First-principles data

Within the study of doping limits (r2SCAN+rVV10, against HSE06's band edges), AgZnGaSe3 [C2221] is found to have a p-type doping limit above the valence-band top of 0.27 eV and a n-type doping limit below the conduction-band bottom of 0.522 eV.